Simulation summary

r2SCAN run on zinc-blende CdS, Te-on-S substitution (TeS) finished: QTAIM charge of the Te atom with the defect in the 0 charge state = -0.61 e